Computed values

At the DFT-r2SCAN level, ZnAlAsTe [P-421m] shows a volume per atom of 25.6 Å³ per atom. According to r²SCAN+U, Ni$_{5}$OF$_{8}$ [P$\bar{1}$] has a volume per atom of 11.1 Å³ per atom.